## luzonite AsCu3S4, Sn on the S site, sublattice concentration 1/16
r²SCAN+D3(BJ)-ATM results
electronic density of states near the Fermi level (within about 0.4 eV): 0.264 states/eV per atom